Simulation summary

Si(100)-2×1 with the dangling bond of every dimer atom saturated by one F, etch step (*Si)2(*SiF)SiF + F2(g) → (*Si)2SiF2 + *SiF2 (F2 breaking the Si-Si dimer bond; doped with P; P in place of a subsurface Si, two bonds from the site), cell area 1.18 nm² by HSE06-D3(BJ)//r2SCAN+rVV10 (remark: not checked against measurements; a state is metallic, and so sensitive to the k-mesh; for very heavy doping, and the dopant's effect is uncertain by about 0.1 eV; its electronic state is in doubt) => energy of the product state with respect to the non-interacting reactants -8.07 eV
amorphous gallium-zinc oxide (1:2 Ga:Zn), O atom (bonded to 1 Ga and 3 Zn; 3.28 Å from the defect) at an O vacancy (charge +2; the missing O was bonded to 1 Ga and 2 Zn; nearest metals Zn at 1.8 Å, Ga at 1.9 Å, Zn at 2.2 Å, Ga at 3.1 Å and Zn at 3.4 Å) by r2SCAN meta-GGA (remark: not checked against measurements; a learned potential made the glass; includes a lasting rearrangement of the glass; without the cell's charged background, about 0.2 eV higher per unit of positive charge; with the core hole its sign may differ) => O 1s binding energy shift in the initial-state approximation, relative to the O mean in the pristine film -0.03 eV, O 1s binding energy shift in the initial-state approximation, relative to the same atom without the defect -0.03 eV
β-Ga₂O₃ (#12), C-vacancy pair (CO–VO), charge -1, spin 1/2, on the O site with 3 Ga at a mean 1.91 Å and the O site with 4 Ga at a mean 2.01 Å, about Cs symmetry, nucleus: C with 4 Ga at 1.93 to 1.96 Å, part of the defect, 4.1 Å from the atom with the most spin by r2SCAN on HSE06 geometries (remark: this charge is never the stable one; in a test radical the isotropic part was over 25% off the all-electron value) => isotropic ¹³C hyperfine coupling constant 37.3 MHz, dipolar part of the ¹³C hyperfine interaction, (A∥ − A_iso)/2 5.71 MHz
SiO₂/Si(001) (model 3), Si dangling bond (backed by three Si, a centre of the Pb family) with added O near the interface, 0.9 Å from interface 1 on the Si side by HSE06 hybrid DFT (remark: one site in one model; the passivant also bonds to other atoms; its rebonding leaves an atom further out short of a bond; this method missed its lab check) => isotropic hyperfine coupling constant A_iso of the 29Si nucleus with the most spin density, charge state 0 -296.8 MHz
Ti₅Si₃ (#193), O at a vacancy of Si near Si on Ti's site, one Ti(4d) atom replaced by LAK + defect scattering theory (remark: not checked against measurements; only the initial slope, as a whole at.% may add far less; probably only metastable against splitting into two defects) => orientationally averaged specific residual resistivity (dilute limit) 125 μΩ cm per at.%
SrO-terminated, hydroxylated and reconstructed tetragonal SrTiO₃(001) surface with two-Sr-bridging OH and lattice OH, after uptake of 1.7 HCl per nm², reaction HCl(g) → HCl(surface, split or whole), 1.21 nm² supercell by rev-vdW-DF2//r2SCAN+rVV10 (remark: not checked against measurements; a rebuilt layer, which a real surface needn't reach) => mean ΔE_rxn from zero up to this coverage -1.88 eV, incremental reaction energy, averaged from 0.8 per nm² up to this coverage -1.86 eV
Mo₂N (#141), freestanding 0.21 nm (100) film, 1 monolayer, 300 K, transport along [001] by RPBE on rescaled r2SCAN geometries (remark: not checked against measurements) => ballistic conductance per unit width G/W 2.53 G₀/nm, ballistic conductance per unit area 0.916 ×10¹⁵ S/m², per-area ballistic conductance ratio (G/A)/(G/A)_bulk 1.06, relative conductivity σ/σ_bulk (constant-τ approximation, same τ for both) 1.07, percentage of ballistic conductance from the spin channel that dominates transport 50 %
α-cristobalite SiO₂(101) with a single-silanol density of 4.9 nm⁻², reaction O-SiMe2(OMe)* + H2O → O-SiMe2(OH)* + MeOH (co-reactant's ligand exchange; following O-H* + SiMe2(OMe)2 → O-SiMe2(OMe)* + MeOH; the grafted Si is bonded to one O of the surface), cell area 1.63 nm² by HSE06-D3(BJ)//r2SCAN+rVV10 => vacuum-aligned lowest empty level of the slab after reaction and purge of any gaseous product -1.20 eV
zinc blende AlN with Sr on 12.5% of the cation sites and Hf on 12.5% of the cation sites, stress-free, one quasi-random Al36Sr6Hf6N48 cell by r2SCAN+rVV10 (remark: not checked against measurements) => lattice parameter a 4.575 Å
Ta (P42/mnm), interstitial He, under 1 bar of He, if no compound forms by r2SCAN meta-GGA (remark: not checked against measurements) => common logarithm of the equilibrium He-to-host atom ratio in solid solution at 100 °C -49.6, common logarithm of the equilibrium He-to-host atom ratio in solid solution at 400 °C -30.3, common logarithm of the equilibrium He-to-host atom ratio in solid solution at 800 °C -21.4
bare (0001)-oriented Ru, gain peak (mostly the umbrella of CH3 bonded to Si; the lower in wavenumber of 2 such) in the infrared difference spectrum (after less before, reacting groups only, field normal to the surface, 20 cm-1 line width) of the step SiMe3* → SiMe2* + Me* (earlier: SiMe3(NMe2) dissociates at its bond to NMe2), 1.0 nm² surface cell by r2SCAN+rVV10 (remark: such values missed their lab check in r2SCAN+rVV10; the product may have lower forms) => harmonic frequency ω 1230 cm^-1
interstitial Co in amorphous Sc₂O₃, q = -1, midgap Fermi level, mean over the most stable site in each supercell by HSE06 on r2SCAN geometries (remark: not checked against measurements; a learned potential made the glass; an electronic state is unsure) => solution energy relative to an isolated Co atom 1.03 eV